Computed values

Task: estimate the PBEsol result for trigonal Al2YbGdO6 (P-3m1) (P = 10 GPa) (remark: 4f moments left out).
Answer: hole mass (harmonic mean over directions) 1.245 m_e and largest spin moment on one atom 6.761 μB

Task: estimate the r²SCAN result for 8H-SiC (P63mc) (+1.5% uniaxial strain along [11-20], other dimensions held).
Answer: hole mass (harmonic mean over directions) 0.536 m_e
As measured, unstrained SiC (alpha, wurtzite, P63mc) has a hole mass of 1 m_e (300 K).

Task: estimate the PBE result for rhombohedral ordered Mg0.5Zn0.5Si0.5Ge0.5O3 (R3) (biaxially strained by +3% in the (0001) plane) (remark: doubtful).
Answer: hole mass (harmonic mean over directions) 3.129 m_e and energy relative to the unstrained cell 24.20 meV/atom

Q: What does LAK give for Hf2SSe3 (C2)?
A: The hole mass (harmonic mean over directions) is 2.100 m_e.

Q: What does AM05 give for orthorhombic FeTeSe (Pmn21) (remark: doubtful: the gap is so narrow that the bands may be inverted)?
A: The hole mass (harmonic mean over directions) is 0.519 m_e.

Q: What does r²SCAN+D3(BJ) give for tetragonal WSe3 (P4/ncc) (biaxially strained by -1% in the (001) plane)?
A: The hole mass (harmonic mean over directions) is 1.284 m_e, the energy relative to the unstrained cell is 2.757 meV/atom and the mean in-plane stress, positive in tension is -1.520 GPa.

Task: estimate the PBEsol result for Zn2GeSiN4 (Pc) (-3% biaxial strain in the (010) plane).
Answer: hole mass (harmonic mean over directions) 1.070 m_e and mean in-plane stress, positive in tension -12.75 GPa

Q: What does LDA give for monoclinic GaZn2AgO4 (P2/m)?
A: The hole mass (harmonic mean over directions) is 0.583 m_e.

Q: What does RPBE give for cubic perovskite SnCaO3 (Pm-3m) (P = 1.5 GPa) (remark: doubtful)?
A: The hole mass (harmonic mean over directions) is 1.042 m_e.

Q: What does LDA give for monoclinic ordered W0.5Mo0.5S1.75Se0.25 (Pm) (biaxially strained by -0.5% in the (001) plane)?
A: The hole mass (harmonic mean over directions) is 0.739 m_e.

Task: estimate the PBE result for Li2TaNbO6 (C2) (-0.5% uniaxial strain along [010]).
Answer: hole mass (harmonic mean over directions) 1.587 m_e, energy relative to the unstrained cell 0.222 meV/atom and uniaxial stress, positive in tension -0.771 GPa

Q: What does PBEsol give for rhombohedral InSc2Y2N5 (R3m)?
A: The hole mass (harmonic mean over directions) is 0.412 m_e.

Task: estimate the GFN1-xTB (tight binding) result for SnSi4C5 (R3m).
Answer: hole mass (harmonic mean over directions) 1.155 m_e

Task: estimate the rVV10 result for orthorhombic Ga2B2N3As (Pmm2).
Answer: hole mass (harmonic mean over directions) 1.511 m_e

Q: What does PBE give for monoclinic AlGa2PAs2 (Pm) (biaxially strained by -2% in the (001) plane)?
A: The hole mass (harmonic mean over directions) is 0.184 m_e.

Task: estimate the r²SCAN+rVV10 result for TaOCl3 (P42/mnm) (at 1.5 GPa).
Answer: hole mass (harmonic mean over directions) 1.433 m_e

Q: What does PBE give for Li5NbO5 (C2/m) (remark: doubtful)?
A: The hole mass (harmonic mean over directions) is 1.830 m_e.

Task: estimate the PBE+U result for Ba2ZrTiO6 (P4/mmm) (at 16 GPa) (remark: doubtful).
Answer: hole mass (harmonic mean over directions) 1.185 m_e

Q: What does PBE give for monoclinic AlY2BN4 (Pm)?
A: The hole mass (harmonic mean over directions) is 1.538 m_e.

Q: What does PBEsol+U give for a freestanding sheet of TiPbO3 (remark: doubtful)?
A: The hole mass (harmonic mean over directions) is 1.679 m_e.

Task: estimate the PW91 result for Ti2Pt2GeSi (R3m) (-1% biaxial strain in the (11-20) plane).
Answer: hole mass (harmonic mean over directions) 0.753 m_e

Task: estimate the PBEsol result for hexagonal ordered Na0.5Li0.5S (P63/mmc) (biaxially strained by +1.5% in the (0001) plane).
Answer: hole mass (harmonic mean over directions) 0.737 m_e, energy relative to the unstrained cell 1.816 meV/atom and mean in-plane stress, positive in tension 1.085 GPa

Task: estimate the r²SCAN result for tetragonal SnZrBa2O6 (P4/mmm) (remark: doubtful).
Answer: hole mass (harmonic mean over directions) 1.121 m_e

Task: estimate the PBE result for orthorhombic GeF2 (P212121).
Answer: hole mass (harmonic mean over directions) 1.703 m_e